V_O near the a-Al2O3/a-InGaZnO4 interface, a-InGaZnO4 side, 1.6 Å from interface 2, local coordination 2 In + 2 Zn by TASK (remark: one site in one model; one charge is only metastable; the glass itself may hold the carrier; includes a wider rearrangement of the stack; not converged with the cell's size; a lower structure may be missing; the same calculation in HSE06 missed its lab check) -> Fermi level above the amorphous InGaZnO4 VBM at which charge states +2 and +1 have equal formation energy 2.50 eV
N_O with an additional F near the a-SiO2/a-InGaZnO4 interface, model 2, 1.5 Å deep in a-InGaZnO4, measured from interface 1 by r²SCAN (remark: one site in one model; one charge is only metastable; the glass itself may hold the carrier; includes a wider rearrangement of the stack; an unsure charge correction; its depth differs with its charge; the same calculation in HSE06 missed its lab check) -> Fermi level above the amorphous InGaZnO4 VBM at which charge states +4 and +3 have equal formation energy -0.63 eV